When CaIrAg (Imma) is calculated with PET-OMAD-S (machine-learned potential), the K0 is 119 GPa.
When Zr6PtBi2 (P-62m) is calculated with PBEsol, the K0 is 119 GPa.